| crystal | system | method | remark | result |
|---|---|---|---|---|
| Zn replacing Al near the interface of an amorphous Al2O3 layer on amorphous In3GaZn2O8 | layer: amorphous Al2O3, distance from interface 1: 0.3 Å, bonded atoms: 4 O | HISS | one site in one model; the glass itself may hold the carrier; involves a charge at which the stack's own anions bond to each other; the same calculation in HSE06 missed its lab check | (+1/0) charge transition level above the a-In3GaZn2O8 VBM 0.86 eV |
| Ga replacing Hf near the interface of an amorphous HfO2 layer on amorphous In3GaZn2O8 | layer: amorphous HfO2, distance from interface 1: 5.8 Å, bonded atoms: 6 O | TASK | one site in one model; one charge is only metastable; involves a charge at which the stack's own anions bond to each other; the same calculation in HSE06 missed its lab check | (+1/-1) charge transition level above the a-In3GaZn2O8 VBM -0.17 eV |